crystal  symmetry  theory  remark  mean electron effective mass [m_e]
ZnPb4S3Se2  I4mm, #107  PBEsol  doubtful: the gap is so narrow that the bands may be inverted  0.22
AuAlSe2  P42/m  PBEsol  -  0.45
BaAlGaB2O7  R3  r²SCAN+D3(BJ)  -  0.55
HfLiNO  Pmmn, #59  SCAN+rVV10  -  0.58
Hg2Zn2SeTe3  P-4m2  r2SCAN  doubtful: the gap is so narrow that the bands may be inverted  0.03
Cs2AsF5  I4mm, #107  PBEsol  -  1.83
Al2InP2As  P3m1, #156  HSE06  -  0.33
Cs3VO4 (cesium orthovanadate)  Imm2, #44  r2SCAN  -  0.76